First-principles data

crystal	symmetry	method	birefringence δ	n
Cu2MnSiS4	Pmn21	PBEsol+U, on the structure from r2SCAN, of the electrons alone, at long wavelengths	0.099	2.720
ilmenite-type silver antimonate	-	r2SCANh, of the electrons alone, at long wavelengths	0.044	1.998
Na$_{7}$O$_{6}$Sb	R3	r2SCANh, of the electrons alone, at long wavelengths	0.012	1.666
GeK$_{4}$Se$_{4}$	Pnma	r2SCAN, of the electrons alone, at long wavelengths	0.086	1.880
gallium germanium telluride	R$\bar{3}$m	r2SCAN, of the electrons alone, at long wavelengths	0.446	3.225
AlBa$_{2}$Co$_{2}$F$_{11}$	P3$_{2}$	HSE06, on the structure from r2SCAN+U, of the electrons alone, at long wavelengths	0.008	1.511
Mg$_{6}$O$_{8}$Si	Fm$\bar{3}$m	r2SCAN, of the electrons alone, at long wavelengths	0.000	1.695
O$_{10}$Sc$_{2}$Se$_{3}$	P2$_{1}$/c	r2SCANh, of the electrons alone, at long wavelengths	0.155	1.771
CaDy$_{4}$O$_{8}$Ra	Pmc2$_{1}$	PBE0, of the electrons alone, at long wavelengths	0.036	1.948
HgLi$_{2}$O$_{4}$Si	I$\bar{4}$2m	r2SCAN, of the electrons alone, at long wavelengths	0.169	1.918
BGa$_{3}$N$_{4}$	Cm	r2SCAN, of the electrons alone, at long wavelengths	0.047	2.322
yavapaiite-type BaGe(PO4)2	C2/m	HSE06, of the electrons alone, at long wavelengths	0.027	1.651
AsInO$_{3}$	Pnma	PBE0, of the electrons alone, at long wavelengths	0.069	2.095
CdLi$_{2}$O$_{4}$Ti	P2/c	r2SCANh, of the electrons alone, at long wavelengths	0.063	2.101
chalcopyrite magnesium silicon arsenide	I$\bar{4}$2d	r2SCANh, of the electrons alone, at long wavelengths	0.064	2.873
SrV4O9	P4/n	HSE06, on the structure from r2SCAN+U, of the electrons alone, at long wavelengths	0.007	1.876
Dy$_{3}$GaO$_{6}$	Cmc2$_{1}$	HSE06, of the electrons alone, at long wavelengths	0.035	1.922
Sr3Ga3TaSi2O14	P321	r2SCANh, of the electrons alone, at long wavelengths	0.053	1.767
Mn5V4O12	C2/c	HSE06, on the structure from r2SCAN+U, of the electrons alone, at long wavelengths	0.126	2.175
Ba$_{3}$Mg$_{2}$O$_{12}$SrTe$_{2}$	R3m	r2SCAN, of the electrons alone, at long wavelengths	0.001	1.916
In$_{3}$S$_{6}$Sc	I4$_{1}$/amd	r2SCAN, of the electrons alone, at long wavelengths	0.006	2.536
jeppeite (potassium hexatitanate)	-	r2SCANh, of the electrons alone, at long wavelengths	0.232	2.121
Ba$_{2}$Mo$_{3}$O$_{10}$	C2/m	HSE06, on the structure from r2SCAN+U, of the electrons alone, at long wavelengths	0.356	2.383
aluminium vanadate	P$\bar{1}$	r2SCAN+U, of the electrons alone, at long wavelengths	0.025	1.901
Tb2SnSe4	P2/m	HSE06, of the electrons alone, at long wavelengths	0.133	2.786
K$_{2}$MnNaO$_{4}$	Fddd	HSE06, on the structure from r2SCAN+U, of the electrons alone, at long wavelengths	0.025	1.670
barium metaniobate	Pbam	HSE06, of the electrons alone, at long wavelengths	0.231	2.121
BiLi$_{3}$S$_{3}$	R$\bar{3}$	r2SCAN, of the electrons alone, at long wavelengths	0.058	2.437
InSiTe$_{3}$	P$\bar{3}$1m	r2SCAN, of the electrons alone, at long wavelengths	0.602	3.319
Ba$_{2}$O$_{3}$Zn	C2/c	HSE06, of the electrons alone, at long wavelengths	0.038	1.944
KInTe2	I4/mcm	HSE06, of the electrons alone, at long wavelengths	0.419	2.511
Pr₂PbSe₄	I4̄2d, no. 122	HSE06, of the electrons alone, at long wavelengths	0.081	3.114